Simulation summary

Calculations on a surface Ru atom (bonded to 9 Ru, and to Cl of the adsorbate; level with the adsorbate-free surface's top heavy atom; one of 6 alike) beside reacted InCl3 (split into ClIn (on Ru) and 2 × Cl (on Ru)) on adsorbate-free Ru(0001) (coverage 0.99 per nm²) with PBEsol ΔSCF on r²SCAN+rVV10 geometries (remark: its lab check passed, but had no case like this; other products may be lower) yield a Ru 3d5/2 binding energy (referenced to the Fermi level, calibrated to one measured line) of 279.77 eV and a XPS chemical shift of Ru 3d5/2 from the substrate component of -0.23 eV.
Calculations on a surface Ru atom (bonded to H, 6 Al and 4 Ru, and to S of the adsorbate; 0.2 Å above the adsorbate-free surface's top heavy atom) beside reacted EtSH (split into C2H5S (on Ru) and H (on Ru)) on bare RuAl(110) (coverage 1.00 per nm²) with RPBE ΔSCF on r²SCAN+rVV10 geometries (remark: its lab check passed, but had no case like this; its calibration, in a metal, may not carry over; other products may be lower) yield a Ru 3d5/2 binding energy (referenced to the Fermi level, calibrated to one measured line) of 279.13 eV.